Simulation summary

monoclinic CoCaP (C2/m, #12) was studied in r2SCAN meta-GGA, where its C_abs/V of a small sphere in water (400–700 nm) equals 22 μm²/μm³ and its C_abs/V of a small sphere in water (700–1350 nm) equals 5.5 μm²/μm³.